Task: estimate the PBEsol result for LaCuAuGaGe (Imm2, #44) (1 + 1 superlattice).
Answer: bulk modulus B 103 GPa

Task: estimate the PET-OMat-S (machine-learned potential) result for SrMg₂Sn₂ (I4/mmm, #139).
Answer: bulk modulus B 37 GPa

Task: estimate the PBEsol result for Ta4W2TiAl (P4/mmm) (1 + 1 superlattice).
Answer: bulk modulus B 199 GPa

Q: What does r²SCAN give for MgZnC (F4̄3m, #216) (1 + 1 superlattice)?
A: The bulk modulus B is 121 GPa.